Calculated properties

With r2SCAN+D3(BJ), we obtain for a neutral As-on-Ga antisite in GaBAs2 [R3m] (28-atom cell) a theoretical maximum gap around the Fermi energy of 0.373 eV and a theoretical energy gap between occupied and unoccupied states of 0.159 eV. With PBE0, we obtain for Cd8S7Se [Cmmm] a theoretical maximum gap around the Fermi energy of 1.565 eV and a theoretical energy gap between occupied and unoccupied states of 1.565 eV.